First-principles data

r2SCAN gives O migration by the interstitial mechanism in NbB2 (P6/mmm) (at the highest saddle for diffusion within the (001) plane, O next to 1 B) (remark: the real crystal is probably full of vacancies, unlike this ideal one; rough, from a coarse k-mesh) a relaxation volume of 11.7 Å^3.
CCSD(T)//ωB97X-D3(BJ) gives the gas-phase dissociation TaF4(NHMe) → TaF3(NHMe) + F (remark: not checked against measurements) a bond cleavage energy at 0 K of 6.30 eV.
HSE06 on r2SCAN+rVV10 geometries gives a 180° domain wall on the (010) plane of Pca2_1 Zr0.750Ce0.250O2 (tetragonal pattern flipped at the wall, polar layers unshifted, local structure as in the Pbca phase, one random solid-solution snapshot, N = 168 sites) (remark: not checked against measurements) a domain-wall energy of 25 mJ/m².
DD-PBE0 on HSE06 geometries predicts that Cr replacing Ti (Cr_Ti) in anatase TiO2 (charge +2, spin 1, about Cs symmetry, nucleus: O with 3 Ti at 1.92 to 1.99 Å, 4.35 Å from the atom with the most spin, mean of 2 alike) (remark: a lower, rearranged state exists; the ground state is unsure) has an isotropic ¹⁷O hyperfine constant A_iso of -3.07 MHz, a ¹⁷O dipolar hyperfine coupling T (A∥ = a_iso + 2T) of -2.84 MHz, an electric quadrupole interaction constant eQV_zz/h of O-17 of -1.08 MHz and a net unpaired spin inside the atomic Voronoi polyhedron of 0.032 electrons.